Compound, Symmetry, Method, Formation energy [eV/atom]
AlNbTiW, P4mm, LDA, -0.2